Crystal, Space group, Functional, Result
TiTa3O6, "R-3, no. 148", r2SCAN+U, electron polaron mass 7.7 m_e; hole polaron mass 4.1 m_e
NbS2F2, "P-1, no. 2", r2SCAN+rVV10 and r2SCAN, electron polaron mass 4.3 m_e; hole polaron mass 11 m_e
Sc4C3, "I-43d, no. 220", r²SCAN, electron polaron mass 0.38 m_e
ZnTiSiO5, "Cc, no. 9", r²SCAN, electron polaron mass 7.1 m_e
HfGeSe3, "Pnma, no. 62", r2SCAN+rVV10 and r2SCAN, electron polaron mass 0.88 m_e
hexagonal La2O3, -, r²SCAN, electron polaron mass 3.5 m_e
Y(CN2)F, "P21/m, no. 11", r²SCAN, electron polaron mass 2.7 m_e; hole polaron mass 2.8 m_e
NbOI3, C2, r2SCAN+rVV10 and r2SCAN, electron polaron mass 7.0 m_e